First-principles data

When the (21-34) surface of In3AlO6 (space group R-3) is calculated with HSE06, as a correction to r2SCAN, the depth of the HSE06 conduction band minimum below the vacuum level is 3.63 eV and the HSE06 E_vac − E_VBM at the most stable surface is 7.01 eV.
We ran HSE06, as a correction to r2SCAN on the (1 0 0) face of SrCu2O2 (space group I4_1/amd) and found that its depth of the HSE06 conduction band minimum below the vacuum level is 1.22 eV and its HSE06 E_vac − E_VBM at the most stable surface is 4.45 eV.
We ran HSE06, as a correction to r2SCAN on the (1 0 0) face of BaCu2O2 (space group I4_1/amd) and found that its depth of the HSE06 conduction band minimum below the vacuum level is 1.50 eV and its HSE06 E_vac − E_VBM at the most stable surface is 4.11 eV.
When the (1 0 -2) face of Er2OS2 (space group P2_1/c) is calculated with HSE06, as a correction to r2SCAN (remark: 4f levels left out), the depth of the HSE06 conduction band minimum below the vacuum level is 2.56 eV and the HSE06 E_vac − E_VBM at the most stable surface is 6.20 eV.
We ran HSE06, as a correction to r2SCAN on the (1 1 0) face of ThTi2O6 (space group C2/c) (remark: about 1.1 eV less on a face of like energy) and found that its depth of the HSE06 conduction band minimum below the vacuum level is 3.71 eV and its HSE06 E_vac − E_VBM at the most stable surface is 8.68 eV.
When the (1 0 0) face of double perovskite Ba2CaTeO6 is calculated with HSE06, as a correction to r2SCAN (remark: from the mean of two faces 1.1 eV apart; about 1.4 eV less on a face of like energy), the depth of the HSE06 conduction band minimum below the vacuum level is 0.44 eV and the HSE06 E_vac − E_VBM at the most stable surface is 5.79 eV.
We ran HSE06, as a correction to r2SCAN on the (1 1 0) face of ordered ZnTe0.125Se0.875 (space group F-43m) and found that its depth of the HSE06 conduction band minimum below the vacuum level is 4.05 eV and its HSE06 E_vac − E_VBM at the most stable surface is 6.11 eV.
When the (1 1 0) face of cubic Pb2MgTeO6 is calculated with HSE06, as a correction to r2SCAN (remark: about 1.2 eV less on a face of like energy; the crystal distorts in a learned potential), the depth of the HSE06 conduction band minimum below the vacuum level is 2.76 eV and the HSE06 E_vac − E_VBM at the most stable surface is 6.98 eV.
When the (0 0 1) face of Sr2SmBiO6 (space group P2_1/c) is calculated with HSE06, as a correction to r2SCAN (remark: from the mean of two faces 1.1 eV apart; about 1.2 eV more on a face of like energy; 4f levels left out), the depth of the HSE06 conduction band minimum below the vacuum level is 2.09 eV and the HSE06 E_vac − E_VBM at the most stable surface is 5.92 eV.
When the (01-12) face of Ba2LaSbO6 (space group R-3) is calculated with HSE06, as a correction to r2SCAN, the depth of the HSE06 conduction band minimum below the vacuum level is -0.51 eV and the ionisation energy calculated with HSE06 is 5.43 eV.
When the (1 1 1) face of BaSrMgTeO6 (space group F-43m) is calculated with HSE06, as a correction to r2SCAN (remark: from the mean of two faces 0.5 eV apart; about 2.2 eV more on a face of like energy), the depth of the HSE06 conduction band minimum below the vacuum level is 0.76 eV and the ionisation energy calculated with HSE06 is 5.09 eV.
When the (1 0 1) face of TlV2SbO8 (space group Pnma) is calculated with HSE06, as a correction to r2SCAN, the depth of the HSE06 conduction band minimum below the vacuum level is 3.61 eV and the ionisation energy calculated with HSE06 is 7.97 eV.
When the (1 0 1) face of CaNb2O6 (space group Pmma) is calculated with HSE06, as a correction to r2SCAN (remark: about 0.9 eV less on a face of like energy), the depth of the HSE06 conduction band minimum below the vacuum level is 3.69 eV and the HSE06 E_vac − E_VBM at the most stable surface is 7.39 eV.
When the (0 1 0) face of YWO4Br (space group P-1) is calculated with HSE06, as a correction to r2SCAN (remark: about 0.5 eV less on a face of like energy), the depth of the HSE06 conduction band minimum below the vacuum level is 3.30 eV and the HSE06 E_vac − E_VBM at the most stable surface is 7.16 eV.
We ran HSE06, as a correction to r2SCAN on the (0 1 0) face of Ca4LuO(BO3)3 (space group Cm) (remark: from the mean of two faces 0.8 eV apart; a learned potential puts a cut that couldn't be used 0.33 J/m² lower) and found that its depth of the HSE06 conduction band minimum below the vacuum level is 0.78 eV and its ionisation energy calculated with HSE06 is 7.02 eV.
We ran HSE06, as a correction to r2SCAN on the (0 1 0) face of wurtzstannite Cu2CdGeS4 and found that its depth of the HSE06 conduction band minimum below the vacuum level is 4.16 eV and its HSE06 E_vac − E_VBM at the most stable surface is 5.87 eV.
When the (0001) face of SrNi4O8 (space group R-3m) is calculated with HSE06, as a correction to r2SCAN+U (remark: about 3.3 eV more on a face of like energy), the depth of the HSE06 conduction band minimum below the vacuum level is 1.57 eV and the ionisation energy calculated with HSE06 is 3.23 eV.
We ran HSE06, as a correction to r2SCAN on the (1 1 0) face of ordered In0.5GaAl0.5O3 (space group C2/c) (remark: about 0.4 eV more on a face of like energy) and found that its depth of the HSE06 conduction band minimum below the vacuum level is 4.08 eV and its ionisation energy calculated with HSE06 is 7.90 eV.
When the (110) surface of CuZn2InSe4 (space group I-42m) is calculated with HSE06, as a correction to r2SCAN, the depth of the HSE06 conduction band minimum below the vacuum level is 4.41 eV and the HSE06 E_vac − E_VBM at the most stable surface is 5.85 eV.
When the (0 1 0) face of Ta2Si2O7 (space group Cmc2_1) is calculated with HSE06, as a correction to r2SCAN (remark: the crystal distorts in a learned potential), the depth of the HSE06 conduction band minimum below the vacuum level is 4.25 eV and the HSE06 E_vac − E_VBM at the most stable surface is 5.94 eV.
When the (0 1 1) face of Ti2ON2 (space group P1) is calculated with HSE06, as a correction to r2SCAN (remark: about 0.9 eV less on a face of like energy; a learned potential puts a cut that couldn't be used 0.44 J/m² lower), the depth of the HSE06 conduction band minimum below the vacuum level is 4.46 eV and the HSE06 E_vac − E_VBM at the most stable surface is 6.59 eV.
When the (100) surface of gamma-Ca2SiO4 (space group Pnma) is calculated with HSE06, as a correction to r2SCAN, the depth of the HSE06 conduction band minimum below the vacuum level is -0.42 eV and the ionisation energy calculated with HSE06 is 5.51 eV.
We ran HSE06, as a correction to r2SCAN on the (1 0 0) face of cubic perovskite BaSnO3 (remark: from the mean of two faces 2.0 eV apart) and found that its depth of the HSE06 conduction band minimum below the vacuum level is 3.16 eV and its ionisation energy calculated with HSE06 is 5.67 eV. In experiments on BaSnO3 (Pm-3m), the electron affinity is 3.91 eV and the ionisation energy is 7.01 eV.
We ran HSE06, as a correction to r2SCAN on the (1 0 0) face of HfGeO4 (space group I4_1/amd) and found that its depth of the HSE06 conduction band minimum below the vacuum level is 2.78 eV and its ionisation energy calculated with HSE06 is 9.07 eV.